First-principles data

orthorhombic RuGeS (space group Pmn2$_{1}$), neutral Ge vacancy defect, 24-atom cell, from the pure elements
functional: MACE-MPA-0 (machine-learned potential)
formation energy: 1.95 eV

alpha-PbO2-type germanium oxide, (100) facet, 8.6 Å film
functional: r2SCAN meta-GGA
ionization energy: 8.79 eV

scheelite-type calcium tungsten oxide
functional: r2SCAN meta-GGA
shear modulus (Hill average): 38.49 GPa
Young's modulus (Hill average): 100.3 GPa
elastic constant C11: 152.5 GPa
elastic constant C12: 66.36 GPa
elastic constant C13: 48.49 GPa
elastic constant C33: 135.2 GPa
measured: shear modulus = 37.18 GPa (tetragonal, 295 K, Hill average of measured adiabatic single-crystal elastic constants), Young's modulus = 96 GPa, C11 = 143 GPa (single crystal, 293 K), C12 = 55.4 GPa (single crystal, 293 K), C13 = 50.4 GPa (single crystal, 293 K), C33 = 128 GPa (single crystal, 293 K)

rock-salt lead(II) telluride, (001) facet, 16.4 Å film
functional: DFT (PBEsol)
surface energy: 0.26 J/m2

Ta3B2, (100) film, about 9 Å thick, with Mo for the outermost Ta
functional: DFT-LDA
work function: 4.37 eV

tetragonal Ti$_{2}$AgIn (space group P4mm), neutral Ag antisite on the In site, 32-atom cell, from the pure elements
functional: DFT-LDA
formation energy: -0.35 eV

tetragonal ordered Ge$_{0.5}$Si$_{0.5}$S$_{2}$ (space group I-4), Cl substituting for S, 1 in 20
functional: HSE06@PBE
computed widest gap near the Fermi level: 1.230 eV
computed gap between filled and empty levels: 1.063 eV
net spin moment of the cell: 1 μB
largest spin moment on one atom: 0.167 μB

CaLaAlO4 (space group I4mm), Zn substituting for Al, 1 in 5
functional: r2SCAN meta-GGA
net spin moment of the cell: 1 μB
largest spin moment on one atom: 0.153 μB

hexagonal MoRu (space group P-6m2), (11-20) facet, 5.5 Å film
functional: DFT (PBEsol)
work function: 4.43 eV

orthorhombic MgZnSc$_{2}$Al$_{2}$O$_{8}$ (space group Imm2)
functional: rigid-ion Morse (force field)
transverse speed of sound in a polycrystal: 4.452 km/s
elastic Debye temperature: 672.8 K

MoSeTe (space group Pnma), sheet, 2 layers
functional: rVV10
electron affinity: 4.10 eV

monoclinic ordered Zr$_{0.5}$Ti$_{0.5}$O$_{2}$ (space group P2/c), (001) facet, 12.7 Å film
functional: r2SCAN meta-GGA
ionization energy: 6.35 eV